Computed values

Formula	Symmetry	System	Theory	Result
β-Ga2O3	C2/m	K(Ga) center, 4i Wyckoff site, 6 O neighbours, mean distance 2.00 Å	DD-RSH-CAM	distance of the K atom from the lattice site, charge 0 0.28 Å
indium gallium zinc oxide	R3m	substitutional K on the Zn site	HSE06	distance of the K atom from the lattice site, charge +1 0.11 Å